Simulation summary

vanadium oxide (V₅O₆) (space group C2/m, monoclinic) by r2SCAN meta-GGA -> D_calc 5.30 g/cm3, decomposition energy ΔE_d (compound minus competing phases) -10 meV/atom, cohesive energy per atom 6.13 eV per atom
Mg2Ti2Se5 (space group P-3) by r²SCAN+rVV10 -> D_calc 4.81 g/cm3, decomposition energy ΔE_d (compound minus competing phases) 65 meV/atom, cohesive energy per atom 4.35 eV per atom, electronic density of states at the Fermi level N(E_F) 0.09 per eV per atom
W₂SiO₆ (space group R3m, rhombohedral) by r2SCAN meta-GGA -> D_calc 6.86 g/cm3, decomposition energy ΔE_d (compound minus competing phases) 133 meV/atom, cohesive energy per atom 6.46 eV per atom
Hf₃V₇MnAl intermetallic (space group P3m1, trigonal) by r2SCAN meta-GGA -> D_calc 8.30 g/cm3, decomposition energy ΔE_d (compound minus competing phases) 118 meV/atom, cohesive energy per atom 4.91 eV per atom, electronic density of states at the Fermi level N(E_F) 0.94 per eV per atom
calcium zirconium oxide (Ca₃ZrO₅) (space group Cmcm, orthorhombic) by r2SCAN meta-GGA -> D_calc 3.95 g/cm3, decomposition energy ΔE_d (compound minus competing phases) 80 meV/atom, cohesive energy per atom 6.26 eV per atom
zirconium vanadium germanide (ZrVGe₂) (space group Pbam, orthorhombic) by r2SCAN meta-GGA -> D_calc 7.16 g/cm3, decomposition energy ΔE_d (compound minus competing phases) 26 meV/atom, cohesive energy per atom 5.16 eV per atom, electronic density of states at the Fermi level N(E_F) 0.44 per eV per atom
beryllium tin nitride (BeSn₂N₂) (space group P2₁2₁2₁, orthorhombic) by r²SCAN+rVV10 -> D_calc 5.92 g/cm3, decomposition energy ΔE_d (compound minus competing phases) 81 meV/atom, cohesive energy per atom 4.43 eV per atom, electronic density of states at the Fermi level N(E_F) 0.03 per eV per atom
Ag₃GaSiO₅ (space group C222₁, orthorhombic) by r2SCAN meta-GGA -> D_calc 6.14 g/cm3, decomposition energy ΔE_d (compound minus competing phases) 52 meV/atom, cohesive energy per atom 4.50 eV per atom
Zr₂CrAg intermetallic (space group P4/nmm, tetragonal) by r2SCAN meta-GGA -> D_calc 7.43 g/cm3, decomposition energy ΔE_d (compound minus competing phases) 79 meV/atom, cohesive energy per atom 4.43 eV per atom, electronic density of states at the Fermi level N(E_F) 0.69 per eV per atom
Ca2La2O5 (space group C2/m) by r2SCAN meta-GGA -> D_calc 4.69 g/cm3, decomposition energy ΔE_d (compound minus competing phases) 185 meV/atom, cohesive energy per atom 6.21 eV per atom
Zn2FeScO5 (space group P63/mmc) by r²SCAN+U -> D_calc 4.96 g/cm3, decomposition energy ΔE_d (compound minus competing phases) 24 meV/atom
HfAl₄GeSb (space group Pm, monoclinic) by r2SCAN meta-GGA -> D_calc 5.20 g/cm3, decomposition energy ΔE_d (compound minus competing phases) 305 meV/atom, cohesive energy per atom 3.90 eV per atom, electronic density of states at the Fermi level N(E_F) 0.36 per eV per atom